Simulation summary

[HISS] H_i near the m-ZrO2(001)/a-SiO2 interface, on the a-SiO2 side, 0.7 Å from interface 1, bonds: 1 O at charge +1, 1 Si at charge -1 (remark: one site in one model; a metastable level in HSE06; the same calculation in HSE06 missed its lab check): ε(0/-1) − E_VBM (monoclinic ZrO2) = 2.86 eV